DFT results

PBEsol gives RuNi2Al2Ge (I4/mmm) an average volume per atom of 12 A^3/atom.
MACE-MPA-0 (machine-learned potential) gives Ba3SrBi2O (Immm) a formation energy of -1.5 eV atom⁻¹.
GW (G0W0@r2SCAN) predicts that ScAgTe2 (R3m) has a calculated E_gap of 1.2 eV.
LDA gives SrCuIn2Sn (I4mm) a formation energy of -0.4 eV atom⁻¹.
r2SCAN+D3(BJ) gives ordered Mg0.75Cd0.25O (Pmmm) (under uniaxial strain of +0.75% in the [100] direction) a lowest Γ-point phonon frequency excluding acoustic modes (imaginary reported as negative) of 121.7 cm-1, an average ε∞ of 3.559 and a directionally averaged long-wavelength refractive index of 1.887.
PBEsol gives TiSi2C3 (P3m1) a Voigt–Reuss–Hill shear modulus of 73.37 GPa, a Young's modulus E in the Hill approximation of 196.2 GPa, a C11 of 387.8 GPa, a C12 of 114.3 GPa and a C13 of 98.98 GPa.
HSE06 gives NbVW (P-3m1) ([0001], [1-100] shear strain component = +3.6%) a calculated E_gap of 0.0 eV.
r²SCAN predicts that In3Ga2B2As7 (R3m) (same cell size and shape as In3Ga2B2P7) has a calculated E_gap of 0.0 eV.
PET-MAD-S 1.6 (machine-learned potential) gives ScTlGeCl6 (P312) (remark: without LO-TO splitting) a highest phonon wavenumber at q = 0 (without LO–TO splitting) of 292 cm-1.
PBEsol predicts that Ba2Bi2O2Te3 (C2/m) has a formation energy of -1.4 eV atom⁻¹.
LDA predicts that ordered Ta0.25Nb0.75C (Pm-3m) (remark: doubtful: it includes the strain energy of another functional's geometry) has a formation energy of -0.7 eV atom⁻¹.
r²SCAN predicts that Ta2Ti2GeSi (P4mm) (+2.25% shear strain between [110] and [001]) has an avg. NN distance rNN of 2.607 Å, a smallest first-neighbour distance of silicon of 2.597 Å and a longest Si–neighbour distance in the first coordination sphere of 2.660 Å.
LDA gives In3Al3P5Bi (P3m1) a D(E) averaged from about 0.4 eV below to about 0.4 eV above EF of 0.142 states/eV per atom.
PBEsol gives K2NaRhF6 (Fm-3m) (remark: doubtful) a hole effective mass (harmonic mean over directions) of 6.018 m0.
r²SCAN gives MgInZr8Cu2 (I4/mmm) (remark: without LO-TO splitting) a highest phonon wavenumber at q = 0 (without LO–TO splitting) of 255 cm-1.
AK13 predicts that Na2ScAsS4 (P2/m) (on the lattice of Na2ScSbS4) has a calculated E_gap of 2.1 eV.
PET-OMat-S (machine-learned potential) predicts that ZnAl4Sb4S (R3m) ([0001], [1-100] shear strain component = +2.25%) has a lowest Γ-point phonon frequency excluding acoustic modes (imaginary reported as negative) of 35.58 cm-1.
vdW-DF2 predicts that HfZr2 (I4/mmm) has a D(E) averaged from about 0.2 eV below to about 0.2 eV above EF of 1.626 states/eV per atom and an average vF of 3.527 10⁵ m/s.
LDA gives cesium tellurate (I-42m) a calculated smallest direct gap of 3.074 eV.
EAM (force field) predicts that Co4Cu5 (I4/mmm) has a lowest Γ-point phonon frequency excluding acoustic modes (imaginary reported as negative) of 153.5 cm-1.
PBEsol predicts that B6O (R-3m) has a calculated E_gap of 1.8 eV.
MACE-MPA-0 (machine-learned potential) predicts that MoSi2-type Ti2Pd (I4/mmm) has a formation energy of -0.5 eV atom⁻¹.
HSE06 predicts that BaPbLu4O8 (Amm2) (+3% biaxial strain in the (001) plane, other dimensions held) has a calculated smallest direct gap of 4.107 eV.
PBEsol predicts that NaBaTeF (P4/nmm) has a C33 of 43.22 GPa, a C44 of 23.10 GPa, a νH of 0.280, an aggregate compressional wave velocity VP of 3.528 km/s, a polycrystalline transverse sound velocity of 1.949 km/s and a Debye temperature derived from elastic moduli of 216.4 K.
PBEsol gives Cu2CdSiS2Te2 (C2) (under uniaxial strain of -2% in the [001] direction) an E_strain of 1.347 meV per atom and a longitudinal stress in uniaxial tension (+) or compression (−) of -0.936 GPa.
PBEsol predicts that SrAgCuGe2 (I-4m2) has a bulk modulus K of 77 GPa.
MACE-MPA-0 (machine-learned potential) predicts that Sn4PbGeSi2 (Cm) has an average volume per atom of 30 A^3/atom.
r²SCAN gives Ba2CdO3 (Immm) (remark: doubtful: two programs disagree under PBEsol) a formation energy of -2.2 eV atom⁻¹.
RPA@PBEsol gives platinum manganese (Pmma) (remark: not the ground state; doubtful: it includes the strain energy of another functional's geometry) a formation energy of -0.5 eV atom⁻¹.
EAM (force field) predicts that CoNiCu (I4mm) has a Voigt–Reuss–Hill shear modulus of 70.81 GPa, a Young's modulus E in the Hill approximation of 184.7 GPa, a C11 of 278.8 GPa, a C12 of 64.74 GPa, a C13 of 129.8 GPa and a C33 of 207.8 GPa.
TASK gives CsPbBiCl6 (P312) an electron band mass of 1.40 m0.
r²SCAN predicts that ordered Ba0.5Sr0.5Ga2O4 (P-31m) has a theoretical density of 5.145 g/cc, an avg. NN distance rNN of 1.967 Å, an a-axis lattice constant of 5.382 Å, a cell length c of 8.128 Å and a mean bond length at the Ga site for 4-fold coordination of 1.839 Å.